Computed values

## chromium potassium sulfate in P3̄
r2SCAN+U results
per-atom electron population of the occupied O(2p) states: 4.9
VBM-referenced center of mass of the occupied O 2p partial DOS: -3.44 eV

## VCrSi4 in C2/m
DFT-r2SCAN results
per-atom electron population of the occupied V(3d) states: 4.3
EF-referenced center of mass of the occupied V 3d partial DOS: -1.83 eV
per-atom electron population of the occupied Cr(3d) states: 5.6
EF-referenced center of mass of the occupied Cr 3d partial DOS: -2.00 eV
per-atom electron population of the occupied Si(3p) states: 2.7
EF-referenced center of mass of the occupied Si 3p partial DOS: -4.68 eV

## HfIrPtZn in F4̄3m
DFT-r2SCAN results
per-atom electron population of the occupied Hf(5d) states: 3.1
EF-referenced center of mass of the occupied Hf 5d partial DOS: -3.78 eV
per-atom electron population of the occupied Ir(5d) states: 8.2
EF-referenced center of mass of the occupied Ir 5d partial DOS: -3.08 eV
per-atom electron population of the occupied Pt(5d) states: 9.0
EF-referenced center of mass of the occupied Pt 5d partial DOS: -4.15 eV

## BaGdF5 in C2/c
DFT-r2SCAN results
per-atom electron population of the occupied F(2p) states: 5.7
VBM-referenced center of mass of the occupied F 2p partial DOS: -1.43 eV

## KTl2IrBr8 in P2/m
r2SCAN+rVV10 results
per-atom electron population of the occupied K(3p) states: 6.0
EF-referenced center of mass of the occupied K 3p partial DOS: -13.16 eV
per-atom electron population of the occupied Tl(6s) states: 1.7
EF-referenced center of mass of the occupied Tl 6s partial DOS: -4.60 eV
per-atom electron population of the occupied Tl(6p) states: 1.1
per-atom electron population of the occupied Ir(5d) states: 7.5

## Ca₃Pd₆Sn₅ in Pmmn
DFT-r2SCAN results
per-atom electron population of the occupied Pd(4d) states: 9.4
EF-referenced center of mass of the occupied Pd 4d partial DOS: -3.12 eV
per-atom electron population of the occupied Sn(5s) states: 1.5
EF-referenced center of mass of the occupied Sn 5s partial DOS: -7.55 eV
per-atom electron population of the occupied Sn(5p) states: 3.0
EF-referenced center of mass of the occupied Sn 5p partial DOS: -2.93 eV

## LaMnPt₂ in R3̄m
DFT-r2SCAN results
per-atom electron population of the occupied Pt(5d) states: 9.1
EF-referenced center of mass of the occupied Pt 5d partial DOS: -3.29 eV

## HfN₂TeTh in P2₁/m
DFT-r2SCAN results
per-atom electron population of the occupied Th(6d) states: 1.9
VBM-referenced center of mass of the occupied Th 6d partial DOS: -3.32 eV
per-atom electron population of the occupied Th(5f) states: 0.6
VBM-referenced center of mass of the occupied Th 5f partial DOS: -2.19 eV
per-atom electron population of the occupied Hf(5d) states: 2.1
VBM-referenced center of mass of the occupied Hf 5d partial DOS: -3.45 eV

## As₃La₂Rh₆ in P6̄2m
DFT-r2SCAN results
per-atom electron population of the occupied La(5d) states: 2.1
EF-referenced center of mass of the occupied La 5d partial DOS: -3.07 eV
per-atom electron population of the occupied La(4f) states: 0.2
EF-referenced center of mass of the occupied La 4f partial DOS: -1.99 eV
per-atom electron population of the occupied Rh(4d) states: 8.3
EF-referenced center of mass of the occupied Rh 4d partial DOS: -2.55 eV

## C10H12N4O4 in P21
r2SCAN+rVV10 results
per-atom electron population of the occupied C(2p) states: 2.5
VBM-referenced center of mass of the occupied C 2p partial DOS: -5.52 eV
per-atom electron population of the occupied H(1s) states: 0.6
VBM-referenced center of mass of the occupied H 1s partial DOS: -5.77 eV
per-atom electron population of the occupied O(2p) states: 4.7
VBM-referenced center of mass of the occupied O 2p partial DOS: -3.25 eV

## As₃La₂LiRh₄ in P4̄m2
DFT-r2SCAN results
per-atom electron population of the occupied La(5d) states: 2.1
EF-referenced center of mass of the occupied La 5d partial DOS: -2.85 eV
per-atom electron population of the occupied La(4f) states: 0.2
EF-referenced center of mass of the occupied La 4f partial DOS: -1.93 eV
per-atom electron population of the occupied Rh(4d) states: 8.3
EF-referenced center of mass of the occupied Rh 4d partial DOS: -2.75 eV

## GeNa₂Rh₂S₆ in C2/m
DFT-r2SCAN results
per-atom electron population of the occupied Rh(4d) states: 7.8
VBM-referenced center of mass of the occupied Rh 4d partial DOS: -2.16 eV
per-atom electron population of the occupied Ge(4s) states: 1.3
VBM-referenced center of mass of the occupied Ge 4s partial DOS: -8.62 eV
per-atom electron population of the occupied Ge(4p) states: 2.1
per-atom electron population of the occupied S(3p) states: 4.6

## AgMg₂Pt₂Sc₅ in P4/mbm
DFT-r2SCAN results
per-atom electron population of the occupied Sc(3d) states: 1.9
EF-referenced center of mass of the occupied Sc 3d partial DOS: -1.86 eV
per-atom electron population of the occupied Pt(5d) states: 9.0
EF-referenced center of mass of the occupied Pt 5d partial DOS: -4.05 eV
per-atom electron population of the occupied Ag(4d) states: 9.7
EF-referenced center of mass of the occupied Ag 4d partial DOS: -5.52 eV

## NiRhW in Imm2
DFT-r2SCAN results
per-atom electron population of the occupied W(5d) states: 4.9
EF-referenced center of mass of the occupied W 5d partial DOS: -3.16 eV
per-atom electron population of the occupied Ni(3d) states: 8.8
EF-referenced center of mass of the occupied Ni 3d partial DOS: -1.94 eV
per-atom electron population of the occupied Rh(4d) states: 8.2
EF-referenced center of mass of the occupied Rh 4d partial DOS: -3.26 eV

## Al₃Ir in P6₃/mmc
DFT-r2SCAN results
per-atom electron population of the occupied Ir(5d) states: 8.2
EF-referenced center of mass of the occupied Ir 5d partial DOS: -4.49 eV
per-atom electron population of the occupied Al(3p) states: 2.2
EF-referenced center of mass of the occupied Al 3p partial DOS: -5.09 eV

## KPu(SO4)2 in P-1
r2SCAN+U results
per-atom electron population of the occupied S(3p) states: 1.2
VBM-referenced center of mass of the occupied S 3p partial DOS: -8.02 eV
per-atom electron population of the occupied O(2p) states: 4.8
VBM-referenced center of mass of the occupied O 2p partial DOS: -4.69 eV

## F₈RbSn₂V in P1̄
r2SCAN+U+rVV10 results
per-atom electron population of the occupied V(3d) states: 2.9
VBM-referenced center of mass of the occupied V 3d partial DOS: -2.37 eV
per-atom electron population of the occupied F(2p) states: 5.6
VBM-referenced center of mass of the occupied F 2p partial DOS: -4.79 eV

## Sc2Pt2In in P4/mbm
DFT-r2SCAN results
per-atom electron population of the occupied In(5p) states: 2.4
EF-referenced center of mass of the occupied In 5p partial DOS: -2.84 eV

## CsF₅LaNa in C2/c
DFT-r2SCAN results
per-atom electron population of the occupied Cs(5p) states: 5.9
VBM-referenced center of mass of the occupied Cs 5p partial DOS: -4.44 eV
per-atom electron population of the occupied La(5d) states: 0.9
VBM-referenced center of mass of the occupied La 5d partial DOS: -1.39 eV
per-atom electron population of the occupied La(4f) states: 0.2
VBM-referenced center of mass of the occupied La 4f partial DOS: -0.62 eV

## BaGeN₂ in I4̄2d
DFT-r2SCAN results
per-atom electron population of the occupied N(2p) states: 4.5
VBM-referenced center of mass of the occupied N 2p partial DOS: -2.15 eV

## Ga₂Se₂Te in Cc
r2SCAN+rVV10 results
per-atom electron population of the occupied Ga(4s) states: 1.1
VBM-referenced center of mass of the occupied Ga 4s partial DOS: -7.75 eV
per-atom electron population of the occupied Ga(4p) states: 1.8
per-atom electron population of the occupied Te(5s) states: 1.7
VBM-referenced center of mass of the occupied Te 5s partial DOS: -10.88 eV
per-atom electron population of the occupied Te(5p) states: 4.3

## Ir₅Mn₃ in Cmmm
DFT-r2SCAN results
per-atom electron population of the occupied Mn(3d) states: 5.6
EF-referenced center of mass of the occupied Mn 3d partial DOS: -3.13 eV
per-atom electron population of the occupied Ir(5d) states: 7.9
EF-referenced center of mass of the occupied Ir 5d partial DOS: -3.58 eV

## LaPt₉Sr₂ in R3̄m
DFT-r2SCAN results
per-atom electron population of the occupied La(5d) states: 2.0
EF-referenced center of mass of the occupied La 5d partial DOS: -3.41 eV
per-atom electron population of the occupied La(4f) states: 0.2
EF-referenced center of mass of the occupied La 4f partial DOS: -2.31 eV
per-atom electron population of the occupied Pt(5d) states: 9.1
EF-referenced center of mass of the occupied Pt 5d partial DOS: -3.25 eV

## MnNbTe4 in P2/m
r2SCAN+rVV10 results
per-atom electron population of the occupied Mn(3d) states: 5.5
EF-referenced center of mass of the occupied Mn 3d partial DOS: -3.41 eV
per-atom electron population of the occupied Nb(4d) states: 4.2
EF-referenced center of mass of the occupied Nb 4d partial DOS: -2.61 eV
per-atom electron population of the occupied Te(5s) states: 1.8
EF-referenced center of mass of the occupied Te 5s partial DOS: -11.25 eV

## Fe4Zn3 in I4/mmm
DFT-r2SCAN results
per-atom electron population of the occupied Fe(3d) states: 6.8
EF-referenced center of mass of the occupied Fe 3d partial DOS: -2.53 eV
per-atom electron population of the occupied Zn(3d) states: 10
EF-referenced center of mass of the occupied Zn 3d partial DOS: -7.56 eV

## AuMoPt₆ in P4/mmm
DFT-r2SCAN results
per-atom electron population of the occupied Mo(4d) states: 5.0
EF-referenced center of mass of the occupied Mo 4d partial DOS: -3.66 eV
per-atom electron population of the occupied Pt(5d) states: 8.9
EF-referenced center of mass of the occupied Pt 5d partial DOS: -3.59 eV
per-atom electron population of the occupied Au(5d) states: 9.7
EF-referenced center of mass of the occupied Au 5d partial DOS: -4.35 eV

## Au₃La₂Y in Cmmm
DFT-r2SCAN results
per-atom electron population of the occupied La(5d) states: 2.3
EF-referenced center of mass of the occupied La 5d partial DOS: -2.41 eV
per-atom electron population of the occupied La(4f) states: 0.2
EF-referenced center of mass of the occupied La 4f partial DOS: -2.04 eV
per-atom electron population of the occupied Y(4d) states: 2.0
EF-referenced center of mass of the occupied Y 4d partial DOS: -2.61 eV

## B₁₀NiTh₂ in Pbam
DFT-r2SCAN results
per-atom electron population of the occupied B(2p) states: 2.4
EF-referenced center of mass of the occupied B 2p partial DOS: -5.36 eV

## Np₃PbRb₃Se₈ in R3̄m
r2SCAN+rVV10 results
per-atom electron population of the occupied Np(5f) states: 4.0
VBM-referenced center of mass of the occupied Np 5f partial DOS: -1.16 eV
per-atom electron population of the occupied Se(4p) states: 4.6
VBM-referenced center of mass of the occupied Se 4p partial DOS: -2.45 eV

## Au₂Cs₂ORb₄ in I4/mmm
DFT-r2SCAN results
per-atom electron population of the occupied O(2p) states: 5.4
EF-referenced center of mass of the occupied O 2p partial DOS: -2.42 eV

## B₂K₃O₆Y in Pnnm
DFT-r2SCAN results
per-atom electron population of the occupied K(3p) states: 6.0
VBM-referenced center of mass of the occupied K 3p partial DOS: -12.42 eV
per-atom electron population of the occupied Y(4d) states: 1.2
VBM-referenced center of mass of the occupied Y 4d partial DOS: -3.24 eV
per-atom electron population of the occupied B(2p) states: 1.1
VBM-referenced center of mass of the occupied B 2p partial DOS: -4.17 eV

## AcNaO₈S₂ in P1̄
DFT-r2SCAN results
per-atom electron population of the occupied Ac(6d) states: 1.0
VBM-referenced center of mass of the occupied Ac 6d partial DOS: -3.92 eV
per-atom electron population of the occupied Ac(5f) states: 0.4
VBM-referenced center of mass of the occupied Ac 5f partial DOS: -3.13 eV
per-atom electron population of the occupied S(3p) states: 1.2
VBM-referenced center of mass of the occupied S 3p partial DOS: -5.98 eV